Calculated properties

Task: estimate the DD-PBE0 on HSE06 geometries result for P_{O} in α-quartz SiO2 (charge 0, spin 1/2, about C1 symmetry, nucleus: O with 2 Si at 1.61 Å, 2.97 Å from the atom with the most spin).
Answer: isotropic ¹⁷O hyperfine constant A_iso -10.5 MHz, anisotropic ¹⁷O hyperfine coupling constant b (A∥ = a + 2b) -2.05 MHz, ¹⁷O quadrupolar coupling constant CQ -5.68 MHz and ∫(ρ↑ − ρ↓) dV over the atom's Voronoi cell 0.018 electrons